First-principles data

We ran LAK on r²SCAN geometries on a Ga atom (neighbours O at 1.82, 1.84, 1.86 and 1.87 Å; nearest metal Zn at 2.98 Å; 1.94 Å from the defect) at an O vacancy (charge +2; the missing O was bonded to 1 In and 2 Ga; nearest metals Ga at 1.9 Å, Ga at 2.2 Å, In at 2.3 Å, Zn at 2.8 Å and Zn at 2.9 Å) in amorphous form of InGaZnO4 (remark: such values missed their lab check; a learned potential made the glass; the sign means little, as η is near 1) and found that its quadrupole coupling C_Q of ⁷¹Ga is 10.4 MHz and its field-gradient asymmetry η is 0.96.